DFT results

r2SCAN+D4 run on LiAlSi [P4/nmm], neutral antisite lithium on the aluminum sublattice, supercell of 24 atoms finished: average DOS within approximately ±0.4 eV of the Fermi level = 0.188 states/eV per atom
DFT-PBE run on MoSiC₂ [P4̄m2], antimony dopant on a molybdenum site, 1 out of 8 finished: average DOS within approximately ±0.4 eV of the Fermi level = 0.604 states/eV per atom
DFT (LDA) run on VPt2Si3 [Pmc21], neutral Pt vacancy (next to 2 Pt, 5 Si and 3 V), 24-atom cell finished: average DOS within approximately ±0.4 eV of the Fermi level = 0.383 states/eV per atom
DFT-PBEsol run on Sc₅MnAl₂C₂ [I4/mmm] finished: average DOS within approximately ±0.4 eV of the Fermi level = 0.475 states/eV per atom, spin polarization P close to the Fermi level = -0.44 %, maximum spin magnetic moment on a single atom = 2.859 μ_B
DFT-PBE run on ZrMoN₂ [P6̄m2] finished: average DOS within approximately ±0.4 eV of the Fermi level = 0.420 states/eV per atom
LAK run on C15 CaAl2 [Fd-3m] finished: average DOS within approximately ±0.4 eV of the Fermi level = 0.470 states/eV per atom
RPBE run on CuAlTe2 [R3m], neutral Li interstitial, 28-atom cell finished: average DOS within approximately ±0.4 eV of the Fermi level = 0.155 states/eV per atom
DFT-r2SCAN run on B2 LaZn, copper dopant on a zinc site, 1 out of 16 finished: average DOS within approximately ±0.4 eV of the Fermi level = 0.919 states/eV per atom